DFT results

| compound | symmetry | theory | distance between the nearest tellurium and oxygen atoms [Å] | distance between the nearest calcium and oxygen atoms [Å] |
|---|---|---|---|---|
| rhombohedral Ca3TeO6 | R3 | r²SCAN | 1.93 | 2.25 |